[rev-vdW-DF2] GeC (P-6m2, hexagonal), atomically thin sheet, 3 layers: electron affinity = 3.65 eV
[DFT-LDA] tetragonal MgF2(100), 11.6 Å film: electron affinity = 3.51 eV
[DFT-LDA] LiNiO2(100) (C2/m, monoclinic), 4.7 Å film: electron affinity = 6.77 eV
[GGA-PBE] cubic CsO4Cl(001), 16.2 Å film: electron affinity = 1.76 eV